First-principles data

a Si dangling bond (backed by one Ge, one O and one Si) with added S near the interface of HfO2/SiO2 on Si0.75Ge0.25(001) strained to Si, 0.6 Å into the Si0.75Ge0.25 from interface 1, the upper (001) face of Si0.75Ge0.25 against SiO2 by hybrid DFT (HSE06) (remark: one site in one model; a metastable level; a lower structure may be missing; this method missed its lab check) → thermodynamic charge transition level ε(0/-1) referenced to the Si₀.₇₅Ge₀.₂₅ valence band maximum 0.25 eV
H_i near the a-HfO₂/a-Al₂O₃ interface, site in a-Al₂O₃ at 4.6 Å from interface no. 2, bound to 1 O in the +1 state and to 2 Al in the -1 state, Fermi energy at the a-HfO₂ valence band edge, vs. H₂ molecules by HISS (remark: one site in one model; not checked against measurements) → formation energy of the defect with charge q = +1 -3.38 eV, formation energy of the defect with charge q = 0 2.56 eV, formation energy of the defect with charge q = -1 5.31 eV
amorphous SiO₂ surface at a coverage of 4.1 F atoms per nm², C atom (in C2H4O; bonded to 3 H and C) of reacted MeCHO (inserted into a surface Si-O bond), adsorbed at a surface density of 0.69 × 10¹⁴ per cm² by r2SCAN ΔSCF on r2SCAN+rVV10 geometries (remark: its lab check passed, but had no case like this; one small patch, and a learned potential made the glass; the surface is metastable, as it has a lower form; other products may be lower) → C 1s XPS binding energy referred to the vacuum level of the surface before adsorption and calibrated to a single measured peak 290.62 eV
isolated system of one neutral calcium atom and one neutral bismuth atom, lowest-energy electronic solution found, vs. two non-interacting atoms by scalar-relativistic MP2 (remark: not checked against measurements) → interaction potential at an internuclear distance of 0.4 Å 4399.9 eV, interaction potential at an internuclear distance of 0.45 Å 3125.1 eV, interaction potential at an internuclear distance of 0.5 Å 2288.8 eV, interaction potential at an internuclear distance of 0.6 Å 1305.6 eV, interaction potential at an internuclear distance of 0.7 Å 770.4 eV, interaction potential at an internuclear distance of 0.8 Å 474.4 eV
rearrangement of adsorbed Ta(NH₂)F₅ to adsorbed Ta(HF)(NH)F₄ on the N-terminated (101̄1) surface of ε-TaN by rev-vdW-DF2 (remark: this method puts whole depositions too far uphill; a bond is so stretched that an adsorbate may be little more than its pieces) → energy of reaction with all species adsorbed separately 0.56 eV
a free-standing (110) film of 4 cation layers cut from rutile (P42/mnm) GeO2, 2×1 cell, with 1 H2O taken up on each face per 36 Å² cell by r2SCAN+rVV10 (remark: not checked against measurements; sensitive to the arrangement of H; the k-mesh can miss a band edge) → electron affinity from the bulk CBM, averaged over both surfaces 4.91 eV
amorphous SiO2 on amorphous InGaZnO4, interstitial H (charge +1; 1.8 Å into the amorphous SiO2 from the interface; nearest its centre are H at 0.0 Å, O at 1.0 Å and O at 1.8 Å) in a stack by PBEsol on HSE06 geometries (remark: atoms' shifts narrowly missed their lab check; one small model of the interface; includes a wider rearrangement of the stack) → defect-induced initial-state O 1s binding-energy shift for one atom 3.2 Å from the defect center (highest value among 3 site types at that distance) 0.79 eV, initial-state O 1s core-level shift (CLS) in binding energy due to the defect for a single atom at 3.4 Å from its centre (lower in value of 2 inequivalent sites there) 0.07 eV, defect-induced O 1s core-level binding energy shift (initial-state approximation, single atom at 3.4 Å from the defect centre, higher-valued of 2 groups there) 0.35 eV, initial-state O 1s XPS shift produced by the defect at a single atomic site 3.5 Å from its center 0.44 eV
dissociative electron attachment to gas-phase CH₂FBr yielding H⁻ and CHFBr by PBE0-D3(BJ)//ωB97X-D3(BJ) (remark: not checked against measurements) → thermodynamic threshold energy at 0 K 3.46 eV
bare amorphous InGaZnO4, O atom (bonded to H and C, and to Ga of the surface; donating an H bond to O) of intact adsorbed hexafluoroacetylacetone (enol), coverage 0.86 per nm² by HSE06 ΔSCF on r2SCAN+rVV10 geometries (remark: its lab check passed, but had no case like this; one small patch, and a learned potential made the glass; at best metastable, as a reacted form is lower; a bond of the surface opens) → O 1s XPS binding energy referred to the vacuum level of the surface before adsorption and calibrated to a single measured peak 539.12 eV, O 1s relative binding energy (substrate line set to zero) 3.07 eV
aqueous conversion of [MoO(O2)3]²⁻ (roughly pentagonal bipyramidal, singlet, ligand bound by 6 O) to [MoO(HO2)(O2)2(OH)]²⁻ (pentagonal bipyramidal, singlet, ligand bound by 5 O, protonated at O), balanced by liquid water; ligand, in any protonation state: peroxide by PBE0-D3(BJ)/SMD//B3LYP-D4 with no outer waters (remark: not checked against measurements) → standard Gibbs energy difference (products − reactants) at 25 °C 27.3 kJ mol⁻¹
clean Ru(101̄0), H2 adsorbed, 0.92 nm² of surface per supercell by r2SCAN+rVV10 (remark: r2SCAN+rVV10's magnetism here may be an artefact; the adsorbed molecule has a nearly broken bond) → E_ads of the molecule (negative = bound) -0.73 eV
the reaction Ti(N(CH3)2)2(NH)Cl* → Ti(N(CH3)2)2(HCl)N* on N/Ti-terminated TiN(100) by harmonic transition-state theory on rev-vdW-DF2 (remark: this method missed its lab check on barriers; probably too high; no saddle, and the path may rise further) → lg(k_fwd/s⁻¹) at 200 °C -36.5, lg(k_fwd/s⁻¹) at 300 °C -27.3, lg(k_fwd/s⁻¹) at 400 °C -20.8
AlF₂_ads → AlF_ads + F_ads on aluminum-terminated Al₃Ti(110) by harmonic transition-state theory on rev-vdW-DF2 (remark: this method missed its lab check on barriers) → lg(k_fwd/s⁻¹) at 200 °C 6.9, lg(k_fwd/s⁻¹) at 300 °C 8.0, lg(k_fwd/s⁻¹) at 400 °C 8.8, log10 of the reverse rate coefficient in s⁻¹ per surface site at 300 °C, for unit coverages of the reacting species 12.2
O interstitial in amorphous In-Ga-Zn-O (In:Ga:Zn = 1:1:2), charge -2, as an oxide ion, with O bonded to Ga at 1.96 Å, Zn at 1.96 Å, In at 2.10 Å, Zn at 2.37 Å by DFT (r2SCAN) (remark: a learned potential made the glass) → highest defect-mode frequency in the harmonic, fixed-host approximation 546 1/cm, Bader partial charge on that oxygen -1.30 e
wurtzite BeO (space group P63mc), P on O's site, charge -1, no free-carrier scattering, 1e20 defects/cm³, averaged over directions by PBEsol (partly with r2SCAN force constants) + T-matrix and Boltzmann transport (remark: the same calculation in r2SCAN missed its lab check on dopants that give free carriers; the defect's scattering is probably a little low; the change in the bonds probably reaches beyond the atoms calculated) → 300 K lattice thermal conductivity with phonon MFPs boundary-limited to 20 nm 41.9 W/m-K, 300 K lattice thermal conductivity with phonon MFPs boundary-limited to 100 nm 86.5 W/m-K, 300 K lattice thermal conductivity with phonon MFPs boundary-limited to 1000 nm 138 W/m-K
aqueous-phase reaction of HF with SiH(SiH₃)₂-SiH₃ (Si cluster model) that breaks the Si-Si bond, explicit solvation by 3 further H2O, 1 mol dm⁻³ etchant, associative mechanism as an alternative to the lowest route found by ωB97M-V/C-PCM//B3LYP-D4 (remark: this method missed its lab check) → overall free-energy barrier ΔG‡ (25 °C, largest climb from the reactants or any earlier minimum) 128.8 kJ mol⁻¹
gaseous RhMeCl, name: chloro(methyl)rhodium by ωB97X-D3(BJ) → R_Rh–C 1.967 Å, R_Rh–Cl 2.219 Å, C–Rh–Cl angle 101 °
MoCl₄* + Zn* → MoCl₃* + ZnCl* step on the (110) surface of Mo by r2SCAN+rVV10//rev-vdW-DF2 (remark: the same calculation in rev-vdW-DF2 missed its lab check; only an estimate, as no saddle converged; the top lies below the separated reactants or products) → E_a relative to separately adsorbed reactants 0.85 eV
m-ZrO₂, Tiᵢ by DD-RSH-CAM (remark: a lower state may be missing; less sure for a partly filled d or f shell; this method missed its lab check) → (2-/-) defect level above the top of the valence band 5.88 eV, (2-/-) defect level below the bottom of the conduction band 0.41 eV
gas-phase dissociative ionization e⁻ + CH2NMe2 → MeN=CH2 + CH3⁺ + 2 e⁻, parent molecule: dimethylaminomethyl radical by ωB97M-V//ωB97X-D3(BJ) (remark: not checked against measurements) → thermodynamic threshold energy at 0 K 10.61 eV
Ca-doped antipolar orthorhombic Pbca Hf₀.₅Zr₀.₅O₂ with 3.12% Ca on the cation sites and 1.56% charge-compensating O vacancies on the O sites, epitaxially strained to the (111) plane of the polar phase at -2% biaxial strain, in its own lowest-energy orientation, single Zr₁₆Hf₁₅CaO₆₃ SQS by r2SCAN+rVV10 (remark: not checked against measurements) → shortest edge length of the pseudo-cubic unit cell 4.989 Å, intermediate pseudo-cubic cell parameter 5.055 Å, longest pseudocubic axis 5.209 Å
adjacent Se vacancies in the same plane of free-standing monolayer 1T-PtSe₂ by r2SCAN+rVV10 → charge state with the lowest formation energy at midgap E_F 0.00 e
non-polar orthorhombic (Pbcn) HfO2 with Sc on 6.25% of the cation sites, compensating vacancies on 1.56% of the O sites and uncompensated vacancies on 1.56% of the O sites, stress-free, one quasi-random Hf30Sc2O62 cell by DFT (r2SCAN) (remark: not checked against measurements) → relative energy with respect to the ferroelectric Pca2_1 phase 48.4 meV per formula unit
amorphous Al₂O₃ with 7.2 OH/nm², reaction C5H9O2* + H2 → tBuCOOH + H* at a full inhibitor layer of pivalic acid (bound by tBuCOOH + OH* → C5H9O2* + H2O; 3.6 per nm²), lateral cell area 1.11 nm², under 10 Pa of gas by transition-state theory on ωB97M-V//r2SCAN+rVV10 (remark: r2SCAN+rVV10 missed its lab check on layers' densities and losses; one patch of a glass that a learned potential made; the slab has a lower form) → Arrhenius activation energy of the gaseous product's desorption step, 250 °C 1.36 eV, log10 of the desorption rate constant of the gaseous product in s⁻¹ at 250 °C 6.2
I(ads) layer on Si/Ti-terminated TiSi₂(131) (C54 structure with a < b < c), slab area 1.11 × 10⁻¹⁴ cm² per cell by optB88-vdW//rev-vdW-DF2 (remark: not checked against measurements) → adsorbate formation energy averaged over the layer, 6.3 nm⁻², with the chemical potential set by I2(g) -1.72 eV, adsorbate formation energy averaged over the layer, 7.2 nm⁻², with the chemical potential set by I2(g) -1.53 eV, adsorbate formation energy averaged over the layer, 8.1 nm⁻², with the chemical potential set by I2(g) -1.36 eV
ytterbium-doped GaN, hexagonal BN-like polymorph with planarity enforced, 33.3% cation-site doping, unstressed, disorder represented by a single Ga₃₂Yb₁₆N₄₈ quasirandom cell by DFT (LDA) (remark: not checked against measurements) → cell length a 3.490 Å, unit-cell edge c 4.645 Å
polar orthorhombic (Pca21) ZrO2 with N on 3.12% of the anion sites and H on 3.12% of the anion sites, zero stress, Zr₃₂O₆₀N₂H₂ supercell, single domain, axis 1 ∥ long axis, axis 3 ∥ P (fluorite reference) by r2SCAN+rVV10 (remark: not checked against measurements) → elastic stiffness coefficient c44 (Voigt notation) 82 GPa, elastic stiffness coefficient c55 (Voigt notation) 86 GPa, elastic stiffness coefficient c66 (Voigt notation) 119 GPa
oxidative addition Mo(CO)₅(g) + CH₄(g) → MoH(CH₃)(CO)₅(g) by transition-state theory with Eckart tunneling on r2SCAN-D4//ωB97X-D3(BJ) (remark: the same calculation in ωB97M-V missed its lab check on rates; may be far slower at low pressure) → log10(k_∞/cm³ molecule⁻¹ s⁻¹) at 100 °C -27.6, log10(k_∞/cm³ molecule⁻¹ s⁻¹) at 200 °C -24.3, log10(k_∞/cm³ molecule⁻¹ s⁻¹) at 300 °C -22.1, log10(k_∞/cm³ molecule⁻¹ s⁻¹) at 400 °C -20.6
Al (space group #225), Li on Al's site at the top of the slip by 1/6[11-2] on (111) by RPBE on r2SCAN geometries (remark: not checked against measurements) → E_seg at the site nearest the fault plane, negative for binding 0.013 eV
InGaZnO₄ in the R3m structure with 25% Sb occupancy of the Ga positions (dopant density 3.1×10²¹ cm⁻³), non-SOC calculation, crystal with distinct Ga and Zn layers, ordered array of charge-neutral dopants, undoped lattice constants from r2SCAN by HSE06 on r2SCAN geometries (remark: not checked against measurements; the conduction band edge is ill-defined) → ΔE of the lowest split CBM level (doped minus undoped) -1.868 eV, spectral weight carried by the lowest level arising from the conduction-band-edge splitting 56 %, shift with doping of the next-to-lowest level of the split conduction band minimum (CBM) 1.154 eV, spectral weight of the second-lowest CBM-derived level 41 %
Si substituting for Mo at the coincidence interface of tetragonal MoSi2(110) with Ru(0001), substituting on the most open Mo site, one antisite atom per 1.24 nm², matched at 7:19 surface cells, rotated by 4.2°, Ru strained by 1.6% and 1.3% by DFT (r2SCAN) (remark: not checked against measurements; an idealized interface, with no sites tried inside the Ru; a lower structure may exist; a lower, rearranged form isn't counted) → segregation energy E_seg (zero: solute substituting in bulk MoSi₂, negative: bound) -3.94 eV
eta2-CuAl by DFT (r2SCAN) (remark: not checked against measurements) → product of resistivity and mean free path along the a axis, (ρλ)_xx, constant-λ model 14.8 ×10⁻¹⁶ Ω m², (ρλ)_yy along b, constant mean free path 11.0 ×10⁻¹⁶ Ω m², ρ·λ along zz, constant mean free path 12.0 ×10⁻¹⁶ Ω m², (ρλ)_xz, constant mean free path 1.91 ×10⁻¹⁶ Ω m², orientation-averaged ρ₀λ figure of merit in the constant-mean-free-path approximation 12.2 ×10⁻¹⁶ Ω m²